Task: estimate the r²SCAN+rVV10 result for Rb2AgVSe4 in Fddd, #70.
Answer: hole effective mass along [100] 0.68 m_0, hole effective mass along [010] 1.5 m_0 and hole eff. mass (c direction) 3.5 m_0

Q: What does r²SCAN+rVV10 give for Cs2Tl2Se3 in C2/m, #12?
A: The mh at 14° to the (100) plane normal is 0.51 m_0, the hole effective mass along [010] is 0.96 m_0 and the m* of holes at 14° from the c-axis is 4.4 m_0.

Q: What does r²SCAN+U give for GaCrRuO6 in P42nm?
A: The hole effective mass mh* in the (001) plane is 3.0 m_0 and the hole eff. mass (c direction) is 4.3 m_0.

Task: estimate the DFT-r2SCAN result for Ga2S3 in Imm2.
Answer: hole effective mass along [100] 0.44 m_0, hole eff. mass (c direction) 3.7 m_0 and hole effective mass along [010] 4.2 m_0

Task: estimate the r²SCAN+rVV10 result for Ag4PbCl6 in Cm.
Answer: hole effective mass along [100] 0.90 m_0 and hole effective mass along [010] 27 m_0

Q: What does r²SCAN+rVV10 give for Na2WS4 in I-42m, #121?
A: The hole effective mass mh* in the (001) plane is 1.1 m_0 and the hole eff. mass (c direction) is 1.0 m_0.

Q: What does DFT-r2SCAN give for YAuSnS3 in Cmcm, #63?
A: The hole effective mass along [010] is 0.24 m_0, the hole effective mass along [100] is 0.35 m_0 and the hole eff. mass (c direction) is 1.9 m_0.

Q: What does r²SCAN+U give for Bi2CoGaO6 in Cm, #8?
A: The hole band mass in a direction inclined at 3° to [100] is 0.82 m_0, the hole effective mass along [010] is 0.91 m_0 and the hole effective mass at 3° from the c* axis is 3.7 m_0.

Task: estimate the DFT-r2SCAN result for CePaAsN2 in I4mm.
Answer: hole effective mass mh* in the (001) plane 0.48 m_0 and hole eff. mass (c direction) 1.8 m_0

Q: What does r²SCAN+rVV10 give for Rb4Np3PuS8 in R-3m, #166?
A: The hole effective mass mh* in the (001) plane is 0.98 m_0 and the hole eff. mass (c direction) is 30 m_0.

Task: estimate the r²SCAN+rVV10 result for C20H20N2O6 in P-1.
Answer: hole effective mass along [100] 2.0 m_0 and effective mass of holes at 3° to the b-axis 23 m_0

Task: estimate the r²SCAN+rVV10 result for C12H12N10NiO4S2 in P-1, #2.
Answer: mh* at 19° from [110] 6.7 m_0 and mh* at 19° from [1−10] 31 m_0

Task: estimate the DFT-r2SCAN result for Ba4CePd3O12 in C2/m.
Answer: hole effective mass perpendicular to the ab plane 2.7 m_0, hole effective mass along [100] 4.4 m_0 and hole effective mass along [010] 5.2 m_0

Task: estimate the r²SCAN+rVV10 result for Sr5RhCl5 in C2/m, #12.
Answer: hole effective mass along [010] 0.61 m_0, hole effective mass at 12° from the c* axis 0.86 m_0 and hole band mass in a direction inclined at 12° to [100] 2.8 m_0

Q: What does r²SCAN+rVV10 give for Ba(PF6)2 in P-4m2?
A: The hole effective mass mh* in the (001) plane is 15 m_0 and the hole eff. mass (c direction) is 10 m_0.

Task: estimate the r²SCAN+rVV10 result for Rb2PbPuS4 in P2/m.
Answer: hole band mass in a direction inclined at 5° to [100] 0.51 m_0, hole effective mass along [010] 1.2 m_0 and hole effective mass at 5° from the c* axis 3.8 m_0

Task: estimate the DFT-r2SCAN result for CaCTeO5 in Pbca, #61.
Answer: hole eff. mass (c direction) 3.2 m_0, hole effective mass along [100] 4.4 m_0 and hole effective mass along [010] 5.3 m_0

Task: estimate the DFT-r2SCAN result for PbCuScSeS2 in Cmcm, #63.
Answer: hole effective mass along [100] 0.34 m_0, hole eff. mass (c direction) 1.2 m_0 and hole effective mass along [010] 4.1 m_0

Task: estimate the r²SCAN+rVV10 result for Ca11GaSb9 in Iba2, #45.
Answer: hole effective mass along [010] 0.36 m_0, hole eff. mass (c direction) 0.59 m_0 and hole effective mass along [100] 0.62 m_0

Q: What does DFT-r2SCAN give for Na2AgZrF8 in Cmmm, #65?
A: The hole effective mass along [100] is 14 m_0.

Q: What does r²SCAN+rVV10 give for C14H18F6N2O2 in P-1, #2?
A: The m* of holes at 7° from the c-axis is 4.3 m_0, the hole band mass in a direction inclined at 17° to [100] is 14 m_0 and the effective mass of holes at 10° to the ac-plane normal is 43 m_0.

Task: estimate the r²SCAN+rVV10 result for boron trioxide in C2/m, #12.
Answer: hole effective mass along [010] 0.61 m_0

Task: estimate the r²SCAN+rVV10 result for K2AtF in P4/nmm.
Answer: hole effective mass mh* in the (001) plane 1.5 m_0 and hole eff. mass (c direction) 25 m_0

Task: estimate the r²SCAN+rVV10 result for AuTeBr8 in P-1, #2.
Answer: mh* at 16° from [10−1] 5.7 m_0, effective mass of holes at 17° to the ac-plane normal 14 m_0 and mh* at 15° from [101] 26 m_0

Q: What does r²SCAN+U+rVV10 give for Rb2MnI2Cl4 in I4/mmm, #139?
A: The hole effective mass mh* in the (001) plane is 3.6 m_0 and the hole eff. mass (c direction) is 0.22 m_0.

Q: What does r²SCAN+rVV10 give for C5H8ClNO3 in P2_12_12_1, #19?
A: The hole eff. mass (c direction) is 4.2 m_0, the hole effective mass along [010] is 5.9 m_0 and the hole effective mass along [100] is 5.9 m_0.

Task: estimate the DFT-r2SCAN result for EuTiSbO6 in P312, #149.
Answer: hole effective mass mh* in the (001) plane 5.9 m_0 and hole eff. mass (c direction) 3.8 m_0

Q: What does DFT-r2SCAN give for RbLiCrO4 in P31c, #159?
A: The hole effective mass mh* in the (001) plane is 8.1 m_0 and the hole eff. mass (c direction) is 2.2 m_0.

Q: What does DFT-r2SCAN give for Rb3Lu(PO4)2 in P-3m1?
A: The hole effective mass mh* in the (001) plane is 8.8 m_0 and the hole eff. mass (c direction) is 3.1 m_0.

Task: estimate the r²SCAN+U result for Ca3ZnMnO6 in R-3c.
Answer: hole effective mass mh* in the (001) plane 6.4 m_0 and hole eff. mass (c direction) 2.2 m_0

Task: estimate the DFT-r2SCAN result for ZrSnGe2O7 in C2.
Answer: mh* at 4° from [101] 1.2 m_0, hole effective mass along [010] 3.6 m_0 and mh* at 18° from [10−1] 8.3 m_0

Task: estimate the r²SCAN+rVV10 result for C24H28N2O6 in P-1.
Answer: mh* at 11° from [10−1] 14 m_0 and mh at 25° to the (100) plane normal 23 m_0